First-principles data

Cl replacing Co at the coincident-site interface formed by Si-terminated CoSi₂(111) and Ru(0001), substitutional solute, most open Co site, 0.86 nm² of interface per solute atom, 7:13 commensurate surface cells, in-plane rotation 5.2°, ruthenium strained 2% and 2% by r2SCAN (remark: not checked against measurements; an idealized interface, with no sites tried inside the Ru) => E_seg relative to a substitutional site in bulk CoSi₂ (negative if bound) -0.85 eV
ruthenium substituting for cobalt at the Σ5 (310)[001] symmetric tilt grain boundary in fluorite CoSi₂, solute swapped for a Co atom 1.8 Å from the plane of the boundary, one per 0.89 nm² of boundary area by r2SCAN (remark: not checked against measurements) => E_seg relative to a substitutional site in bulk CoSi₂ (negative if bound) -0.85 eV
Mn substituting for Si at the coincidence interface of Si-terminated CoSi2(111) with N-terminated wurtzite AlN(000-1), substituting for Si 0.8 Å from the interface plane, one solute atom per 1.10 nm², matched at 9:13 surface cells, rotated by 13.9°, AlN strained by 0.7% and 0.7% by r2SCAN (remark: not checked against measurements; an idealized interface, with no sites tried inside the AlN) => E_seg relative to a substitutional site in bulk CoSi₂ (negative if bound) -1.27 eV
substitutional Zr on the Si site at the Si-terminated CoSi₂(111)/Ta-terminated WC-type TaN(0001) coincidence interface, substitution at the most open Si site, coverage one solute per 0.86 nm², 7 and 12 surface cells matched, relative rotation 10.9°, TaN strained -2.2% and -2.2% by r2SCAN (remark: not checked against measurements; an idealized interface, with no sites tried inside the TaN) => E_seg relative to a substitutional site in bulk CoSi₂ (negative if bound) 1.21 eV